PTaBr8 (space group P2/m) / PET-OMat-S+D3(BJ) (machine-learned potential) (remark: without LO-TO splitting) / top optical phonon: 258 cm⁻¹
ordered Cd0.75Mg0.25S0.5Se0.5 (space group P3m1) / MACE-MPA-0 (machine-learned potential) (remark: without LO-TO splitting) / top optical phonon: 289 cm⁻¹